Computed values

At the DFT-PBEsol level, AuAgK2Rb2As2 (Pm, #6) shows a formation energy of -0.41 eV/atom.
At the DFT (LDA) level, magnesium mercury zinc telluride (MgHgZn2Te4) (C2, #5) shows a calculated energy band gap of 0.68 eV.
According to EAM (force field), intermetallic PdAu2 (C2/m, #12) (uniaxial [010] strain of -1.2%) has a mean atomic volume of 16.2 Å³/atom.
According to DFT-HSE06, MnCu2GeS2Te2 (C2, #5) has a net magnetization of 0.62 μ_B/atom.